Computed values

SrGeSe3 [C2/m], neutral Ge-on-Sr antisite, 30-atom cell, from the pure elements by HSE06 (remark: doubtful: it includes the strain energy of another functional's geometry) → defect formation enthalpy ΔH$_f$ 4.5 eV
Mg$_2$Pt$_3$Si [R$\bar{3}$m, rhombohedral], neutral antisite Mg on the Si sublattice, 24-atom supercell, elemental reference states by r2SCAN → defect formation enthalpy ΔH$_f$ 0.6 eV
In5GaSe3S3 [P1], neutral Se-on-S antisite (site 3 of 3), 36-atom cell, from the pure elements by r²SCAN+D3(BJ) → defect formation enthalpy ΔH$_f$ 0.1 eV
AuBiOS [Cmme, orthorhombic], neutral antisite Bi on the S sublattice, 32-atom supercell, elemental reference states by HSE06 (remark: doubtful: it includes the strain energy of another functional's geometry) → defect formation enthalpy ΔH$_f$ 2.7 eV
Co3Cu2 [Cm], neutral Co vacancy (site 5 of 6), 30-atom cell, Cu-rich by PBEsol → defect formation enthalpy ΔH$_f$ 1.6 eV
SnSi$_3$C [R3m, rhombohedral], neutral Si vacancy (site 6 of 6), 40-atom supercell, elemental reference states by HSE06 (remark: doubtful: it includes the strain energy of another functional's geometry) → defect formation enthalpy ΔH$_f$ -0.4 eV
Ca$_5$MnSe$_6$ [C2/m, monoclinic], neutral Se self-interstitial, 36-atom supercell, elemental reference states by r2SCAN → defect formation enthalpy ΔH$_f$ 1.7 eV
PdAuIn$_4$ [P4/mmm, tetragonal], neutral B in an interstitial position, 24-atom supercell, elemental reference states by PBEsol → defect formation enthalpy ΔH$_f$ 2.7 eV
Rh3Al4 [R-3m], neutral Rh vacancy (11-fold site), 28-atom cell, Rh-rich by HSE06 (remark: doubtful: it includes the strain energy of another functional's geometry) → defect formation enthalpy ΔH$_f$ 2.4 eV
ordered Cd$_{0.2}$Zn$_{0.8}$Te [Cm, monoclinic], neutral Te vacancy (site 2 of 5), 30-atom supercell, elemental reference states by LDA (remark: doubtful: it includes the strain energy of another functional's geometry) → defect formation enthalpy ΔH$_f$ 2.8 eV
Au$_2$Al [Cmc2$_1$, orthorhombic], neutral Au vacancy (10-fold site), in the aluminum-rich limit, using a cell of 36 atoms by HSE06 (remark: doubtful: it includes the strain energy of another functional's geometry) → defect formation enthalpy ΔH$_f$ 0.4 eV
In7GaTe3Se5 [P3m1], neutral Te-on-In antisite (site 2 of 7), 48-atom cell, from the pure elements by HSE06+D3(BJ) (remark: doubtful: it includes the strain energy of another functional's geometry) → defect formation enthalpy ΔH$_f$ 2.1 eV